r2SCAN gives Zr4Ir (I4/m) a mean Bader basin volume V_Bader of Zr of 19.2 Å³ and a mean Bader basin volume V_Bader of Ir of 27.2 Å³.

r2SCAN gives TiSb (P2_13) a mean Bader basin volume V_Bader of Ti of 12.2 Å³ and a mean Bader basin volume V_Bader of Sb of 27.0 Å³.

r2SCAN+rVV10 predicts that KYMgTe3 (Cmcm) has a mean Bader basin volume V_Bader of K of 23.0 Å³, a mean Bader basin volume V_Bader of Y of 16.6 Å³, a mean Bader basin volume V_Bader of Mg of 6.9 Å³ and a mean Bader basin volume V_Bader of Te of 52.3 Å³.

r2SCAN+rVV10 predicts that AgBiSe3 (Cmcm) has a mean Bader basin volume V_Bader of Ag of 19.1 Å³, a mean Bader basin volume V_Bader of Bi of 25.4 Å³ and a mean Bader basin volume V_Bader of Se of 27.4 Å³.

r2SCAN+rVV10 gives C20H20CdN2O8 (P-1) a mean Bader basin volume V_Bader of N of 14.3 Å³, a mean Bader basin volume V_Bader of H of 5.1 Å³, a mean Bader basin volume V_Bader of Cd of 14.8 Å³, a mean Bader basin volume V_Bader of C of 9.4 Å³ and a mean Bader basin volume V_Bader of O of 16.4 Å³.

r2SCAN+U gives GdFeO3-type TbVO3 a mean Bader basin volume V_Bader of Tb of 13.3 Å³, a mean Bader basin volume V_Bader of V of 7.7 Å³ and a mean Bader basin volume V_Bader of O of 11.9 Å³.

r2SCAN predicts that Ni6S5 (Cmc2_1) has a mean Bader basin volume V_Bader of Ni of 10.7 Å³ and a mean Bader basin volume V_Bader of S of 18.2 Å³.

r2SCAN+rVV10 predicts that C4H3Cl2NS (P2_1/c) has a mean Bader basin volume V_Bader of C of 9.2 Å³, a mean Bader basin volume V_Bader of H of 5.6 Å³, a mean Bader basin volume V_Bader of N of 16.6 Å³, a mean Bader basin volume V_Bader of S of 24.1 Å³ and a mean Bader basin volume V_Bader of Cl of 29.6 Å³.

r2SCAN gives Ca2NpTaN5 (Cmc2_1) a mean Bader basin volume V_Bader of Ca of 12.7 Å³, a mean Bader basin volume V_Bader of Np of 15.2 Å³, a mean Bader basin volume V_Bader of Ta of 11.2 Å³ and a mean Bader basin volume V_Bader of N of 15.7 Å³.

r2SCAN gives Ca3Pd8Ag (R3m) a mean Bader basin volume V_Bader of Ca of 13.2 Å³, a mean Bader basin volume V_Bader of Pd of 19.9 Å³ and a mean Bader basin volume V_Bader of Ag of 20.1 Å³.

r2SCAN+rVV10 gives Mg2Al2Te5 (P-3m1) a mean Bader basin volume V_Bader of Mg of 6.6 Å³, a mean Bader basin volume V_Bader of Al of 9.0 Å³ and a mean Bader basin volume V_Bader of Te of 47.5 Å³.

r2SCAN gives NaP (P2_12_12_1) a mean Bader basin volume V_Bader of Na of 10.0 Å³ and a mean Bader basin volume V_Bader of P of 32.5 Å³.

r2SCAN gives Sc3Pd2Pt (P-3m1) a mean Bader basin volume V_Bader of Sc of 10.6 Å³, a mean Bader basin volume V_Bader of Pd of 23.8 Å³ and a mean Bader basin volume V_Bader of Pt of 27.4 Å³.

r2SCAN gives La4AgZn3 (P4/mmm) a mean Bader basin volume V_Bader of La of 25.6 Å³, a mean Bader basin volume V_Bader of Ag of 30.3 Å³ and a mean Bader basin volume V_Bader of Zn of 27.1 Å³.

r2SCAN+rVV10 gives C13H13BrO3S (P-1) a mean Bader basin volume V_Bader of C of 9.2 Å³, a mean Bader basin volume V_Bader of H of 6.2 Å³, a mean Bader basin volume V_Bader of O of 17.0 Å³, a mean Bader basin volume V_Bader of S of 25.4 Å³ and a mean Bader basin volume V_Bader of Br of 37.1 Å³.

r2SCAN+rVV10 gives CsK2Sn2Cl7 (Imm2) a mean Bader basin volume V_Bader of Cs of 42.5 Å³, a mean Bader basin volume V_Bader of K of 20.2 Å³, a mean Bader basin volume V_Bader of Sn of 24.5 Å³ and a mean Bader basin volume V_Bader of Cl of 35.7 Å³.

r2SCAN gives BaSr2Ca4 (P3m1) a mean Bader basin volume V_Bader of Ba of 49.5 Å³, a mean Bader basin volume V_Bader of Sr of 39.8 Å³ and a mean Bader basin volume V_Bader of Ca of 47.8 Å³.

r2SCAN gives Ir2AgZn3 (Cmmm) a mean Bader basin volume V_Bader of Ir of 18.6 Å³, a mean Bader basin volume V_Bader of Ag of 15.7 Å³ and a mean Bader basin volume V_Bader of Zn of 10.4 Å³.

r2SCAN+rVV10 gives TlSrScBr6 (P-31c) a mean Bader basin volume V_Bader of Tl of 33.0 Å³, a mean Bader basin volume V_Bader of Sr of 19.7 Å³, a mean Bader basin volume V_Bader of Sc of 10.4 Å³ and a mean Bader basin volume V_Bader of Br of 41.4 Å³.

r2SCAN predicts that YMn6AlGe5 (P-6m2) has a mean Bader basin volume V_Bader of Y of 14.3 Å³, a mean Bader basin volume V_Bader of Mn of 12.9 Å³, a mean Bader basin volume V_Bader of Al of 11.3 Å³ and a mean Bader basin volume V_Bader of Ge of 18.8 Å³.

r2SCAN predicts that c-Zr3N4 (I-43d) has a mean Bader basin volume V_Bader of Zr of 10.3 Å³ and a mean Bader basin volume V_Bader of N of 11.8 Å³.

r2SCAN+rVV10 predicts that HgGeSe (P3m1) has a mean Bader basin volume V_Bader of Hg of 33.3 Å³, a mean Bader basin volume V_Bader of Ge of 20.4 Å³ and a mean Bader basin volume V_Bader of Se of 28.3 Å³.

r2SCAN gives Ce12Re5C15 (P-62m) a mean Bader basin volume V_Bader of Ce of 19.6 Å³, a mean Bader basin volume V_Bader of Re of 20.7 Å³ and a mean Bader basin volume V_Bader of C of 13.7 Å³.

r2SCAN predicts that Fe5Co2 (R-3m) has a mean Bader basin volume V_Bader of Fe of 11.3 Å³ and a mean Bader basin volume V_Bader of Co of 11.9 Å³.

r2SCAN gives La5Al3 (I4/mcm) a mean Bader basin volume V_Bader of La of 28.1 Å³ and a mean Bader basin volume V_Bader of Al of 34.3 Å³.

r2SCAN predicts that Ta2V4W5 (P-1) has a mean Bader basin volume V_Bader of Ta of 16.3 Å³, a mean Bader basin volume V_Bader of V of 11.5 Å³ and a mean Bader basin volume V_Bader of W of 18.0 Å³.

r2SCAN predicts that Hf2TiAl (Pmma) has a mean Bader basin volume V_Bader of Hf of 19.6 Å³, a mean Bader basin volume V_Bader of Ti of 18.5 Å³ and a mean Bader basin volume V_Bader of Al of 19.8 Å³.

r2SCAN+rVV10 gives Y8P3Te4Se (R-3m) a mean Bader basin volume V_Bader of Y of 16.1 Å³, a mean Bader basin volume V_Bader of P of 31.6 Å³, a mean Bader basin volume V_Bader of Te of 39.5 Å³ and a mean Bader basin volume V_Bader of Se of 31.7 Å³.

r2SCAN+rVV10 predicts that AuP10 (P-1) has a mean Bader basin volume V_Bader of Au of 25.2 Å³ and a mean Bader basin volume V_Bader of P of 20.9 Å³.

r2SCAN predicts that D019 Ni3In has a mean Bader basin volume V_Bader of Ni of 12.0 Å³ and a mean Bader basin volume V_Bader of In of 14.7 Å³.

r2SCAN predicts that LaSc2NiRh2Sn3 (Amm2) has a mean Bader basin volume V_Bader of La of 20.0 Å³, a mean Bader basin volume V_Bader of Sc of 11.7 Å³, a mean Bader basin volume V_Bader of Ni of 16.1 Å³, a mean Bader basin volume V_Bader of Rh of 24.3 Å³ and a mean Bader basin volume V_Bader of Sn of 23.5 Å³.

r2SCAN predicts that LaCu4Sb3 (P4/mmm) has a mean Bader basin volume V_Bader of La of 24.0 Å³, a mean Bader basin volume V_Bader of Cu of 15.3 Å³ and a mean Bader basin volume V_Bader of Sb of 26.5 Å³.